Compound, Space group, experimental value, Method, Remark, Result
hexagonal SiC, "P-6m2, No. 187", SiC (hexagonal or cubic): density = 3.217 g/cm³, PBE+D3(BJ), -, density 3.757 g/cm³; mean distance to the nearest neighbour 2.074 Å; lattice constant a 2.829 Å; lattice constant c 2.556 Å; shortest distance from Si to another atom 2.074 Å
cubic InBr, "Pm-3m, No. 221", "InBr (orthorhombic, Cmcm): density = 4.96 g/cm³", PBE, -, density 5.028 g/cm³; mean distance to the nearest neighbour 3.470 Å; lattice constant a 4.006 Å; mean distance from the In site to its 8 nearest neighbours 3.470 Å
orthorhombic TaW, "Cmmm, No. 65", -, PBEsol, -, density 18.36 g/cm³; mean distance to the nearest neighbour 2.762 Å; lattice constant a 3.206 Å; lattice constant b 4.577 Å; lattice constant c 4.498 Å; mean distance from the Ta site to its 8 nearest neighbours 2.778 Å
InAuSb2, P3m1, -, PBE, -, density 7.027 g/cm³; mean distance to the nearest neighbour 2.744 Å; lattice constant a 4.386 Å; lattice constant c 7.877 Å; mean distance from the Au site to its 4 nearest neighbours 2.716 Å
BaSrZrSnO6, P4/nmm, -, r2SCAN, -, density 6.241 g/cm³; mean distance to the nearest neighbour 2.221 Å; lattice constant a 5.846 Å; lattice constant c 8.266 Å
LiICl2, R-3m, -, LDA, -, density 2.956 g/cm³; mean distance to the nearest neighbour 2.312 Å; lattice constant a 6.469 Å; lattice constant c 9.518 Å; mean distance from the Li site to its 8 nearest neighbours 3.448 Å
rhombohedral In2NS, "R-3m, No. 166", -, PBE, -, density 6.588 g/cm³; mean distance to the nearest neighbour 2.523 Å; lattice constant a 3.624 Å; lattice constant c 18.33 Å; mean distance from the S site to its 6 nearest neighbours 2.750 Å
rhombohedral AgAl7, "R-3m, No. 166", -, PBE, -, density 3.703 g/cm³; mean distance to the nearest neighbour 2.832 Å; lattice constant a 2.897 Å; lattice constant c 54.94 Å; mean distance from the Ag site to its 12 nearest neighbours 2.865 Å
monoclinic ordered PbS0.25Te0.75, "Pm, No. 6", -, PBEsol, -, density 8.171 g/cm³; mean distance to the nearest neighbour 3.050 Å; lattice constant a 7.746 Å; lattice constant b 4.461 Å; lattice constant c 7.759 Å; β of the conventional cell 109.5 °
SbGaAlP3, Imm2, -, PBE, -, density 3.593 g/cm³; mean distance to the nearest neighbour 2.449 Å; lattice constant a 3.968 Å; lattice constant b 3.980 Å; lattice constant c 18.22 Å; mean distance from the Sb site to its 4 nearest neighbours 2.733 Å
hexagonal ordered Ge0.5Si0.5O2, "P63mc, No. 186", -, r2SCAN, -, density 2.438 g/cm³; mean distance to the nearest neighbour 1.621 Å; lattice constant a 5.415 Å; lattice constant c 8.835 Å; mean distance from the Ge site to its 4 nearest neighbours 1.712 Å
rhombohedral PbBeS2, "R-3m, No. 166", -, PBE, -, density 6.187 g/cm³; mean distance to the nearest neighbour 2.553 Å; lattice constant a 3.644 Å; lattice constant c 19.62 Å; mean distance from the Be site to its 6 nearest neighbours 2.419 Å
CdMg4SSe4, Imm2, -, PBE, -, density 3.473 g/cm³; mean distance to the nearest neighbour 2.553 Å; lattice constant a 4.232 Å; lattice constant b 21.11 Å; lattice constant c 5.970 Å; mean distance from the Mg site to its 4 nearest neighbours 2.576 Å
trigonal ordered Cd0.5Hg0.5S, "P3m1, No. 156", -, PBEsol, -, density 6.253 g/cm³; mean distance to the nearest neighbour 2.530 Å; lattice constant a 4.143 Å; lattice constant c 6.738 Å; mean distance from the S site to its 4 nearest neighbours 2.534 Å
BaSrHgBi2, P3m1, -, PBEsol, -, density 7.705 g/cm³; mean distance to the nearest neighbour 3.217 Å; lattice constant a 4.985 Å; lattice constant c 8.447 Å; mean distance from the Bi site to its first shell of neighbours 3.303 Å
monoclinic Bi6S2Se3Te4, "Cm, No. 8", -, PBE+D3(BJ), -, density 7.661 g/cm³; mean distance to the nearest neighbour 2.944 Å; lattice constant a 21.87 Å; lattice constant b 4.212 Å; lattice constant c 9.990 Å; β of the conventional cell 103.3 °
monoclinic InGaO3, "Cm, No. 8", -, PBEsol, -, density 5.176 g/cm³; mean distance to the nearest neighbour 1.876 Å; lattice constant a 5.444 Å; lattice constant b 10.55 Å; lattice constant c 5.209 Å; β of the conventional cell 94.48 °
rhombohedral In2CS, "R3m, No. 160", -, LDA, doubtful, density 5.725 g/cm³; mean distance to the nearest neighbour 2.242 Å; lattice constant a 3.750 Å; mean distance from the In site to its first shell of neighbours 2.184 Å
orthorhombic ordered Hg1.5Zn1.5Ga, "Amm2, No. 38", -, PBEsol, -, density 10.25 g/cm³; mean distance to the nearest neighbour 2.742 Å; lattice constant a 5.131 Å; lattice constant b 6.464 Å; lattice constant c 9.159 Å; mean distance from the Hg site to its 12 nearest neighbours 3.036 Å
orthorhombic Fe2NiCu2, "Immm, No. 71", -, PBEsol, -, density 8.892 g/cm³; mean distance to the nearest neighbour 2.462 Å; lattice constant a 2.472 Å; lattice constant b 3.588 Å; lattice constant c 12.53 Å; mean distance from the Fe site to its 12 nearest neighbours 2.514 Å
monoclinic ZrGeSi2O8, "C2, No. 5", -, PBEsol, -, density 2.852 g/cm³; mean distance to the nearest neighbour 1.673 Å; lattice constant a 7.428 Å; lattice constant b 7.396 Å; β of the conventional cell 91.05 °; mean distance from the Zr site to its 4 nearest neighbours 1.941 Å
Mo2RuCu, P4mm, -, PBEsol, -, density 10.59 g/cm³; mean distance to the nearest neighbour 2.614 Å; lattice constant a 3.165 Å; lattice constant c 5.584 Å; mean distance from the Mo site to its 14 nearest neighbours 2.824 Å
orthorhombic KScSn2O6, "Amm2, No. 38", -, PBE, -, density 5.019 g/cm³; mean distance to the nearest neighbour 2.114 Å; lattice constant a 8.145 Å; lattice constant b 5.711 Å; lattice constant c 5.938 Å; mean distance from the Sn site to its 4 nearest neighbours 2.046 Å
hexagonal Co2RuNi, "P-6m2, No. 187", -, PBE, not the ground state, density 9.798 g/cm³; mean distance to the nearest neighbour 2.509 Å; lattice constant a 2.582 Å; lattice constant c 8.151 Å; mean distance from the Ru site to its 12 nearest neighbours 2.569 Å